Simulation summary

crystal	space group	method	remark	result
La$_2$Cu$_4$AlSn$_3$	P$\bar{4}$m2	r2SCAN	-	occupation n_3p per Al atom 2.3; band center ε_3p − E$_F$ of occupied Al states -2.89 eV; occupation n_5s per Sn atom 1.4; band center ε_5s − E$_F$ of occupied Sn states -7.74 eV; occupation n_5p per Sn atom 3.1; band center ε_5p − E$_F$ of occupied Sn states -2.75 eV
ZnH$_2$SBr$_2$	Cmc2$_1$	r2SCAN+rVV10	-	conduction-band effective mass along c 0.36 m_0; effective electron mass in the b direction 0.94 m_0; conduction-band effective mass along a 0.96 m_0
SrYRh$_2$In$_4$	Amm2	r2SCAN	-	incompressibility 78 GPa
InTaO$_3$	C2/m	r2SCAN	-	electron effective mass m$_n$* (density of states) 1.0 m_0; CB effective density of states at room temperature 2.6e+19 cm⁻³; energy separation between the two lowest conduction bands 0.40 eV; hole eff. mass 2.3 m_0; density-of-states mass m$_d$* for holes 4.8 m_0; effective valence band density of states (300 K) 2.6e+20 cm⁻³
Sr$_2$Pd$_4$CuSn$_3$	P$\bar{4}$m2	r2SCAN	-	DOS at the Fermi level (SOC included) 0.47 per eV per atom
NaSi$_3$As$_3$	Pbam	r2SCAN	-	hole effective mass along [010] 0.64 m_0; hole effective mass along c 2.3 m_0; a-axis hole effective mass 4.2 m_0
BaAs$_2$Se$_4$	Cc	r2SCAN with spin–orbit coupling	-	magnitude of the valence-band spin splitting 6 meV; k-linear spin-splitting coefficient of the valence band 0.12 eV Å; conduction band spin-splitting energy 6 meV; k-linear conduction-band spin-splitting coefficient 0.11 eV Å
Ni$_2$FeTe$_6$	C2/m	r2SCAN+rVV10	-	minimum Fe–Te interatomic distance 2.56 Å; minimum Ni–Te interatomic distance 2.56 Å
MgSnSb	Cm	r2SCAN+rVV10	-	L* (CIELAB colour) 69; CIELAB a* 2; colour coordinate b* -8; C* 8
CuPt$_2$F$_{12}$	P$\bar{1}$	r2SCAN+U+rVV10	-	DOS at the Fermi level 0.49 per eV per atom
YAu$_3$F$_{12}$	R$\bar{3}$c	r2SCAN shifted to the HSE06 gap	-	RI (long-wavelength limit) 1.66; ion-clamped dielectric constant 2.75; refractive index at 589 nm 1.68; static electronic birefringence 0.146; 589 nm birefringence 0.159; Abbe value 39
K$_2$PmErTe$_4$	P2/m	HSE06	4f levels left out	computed band gap 1.86 eV
Zr$_3$BSe$_2$	Fddd	r2SCAN	-	V/N 18.7 Å3/atom
NaLiCeBr$_6$	P$\bar{3}$1c	r2SCAN with spin–orbit coupling	-	magnitude of the valence-band spin splitting 0.00 meV; k-linear spin-splitting coefficient of the valence band 0.00 eV Å; conduction band spin-splitting energy 0.00 meV; k-linear conduction-band spin-splitting coefficient 0.00 eV Å
C$_{10}$H$_{12}$BrNO$_2$	P2$_1$	r2SCAN+rVV10	-	Br NQCC (absolute value) 555 MHz; highest zero-field quadrupole resonance frequency of the Br nuclei 278 MHz
Fe2VTe4	C2/m	HSE06	-	computed band gap 0.00 eV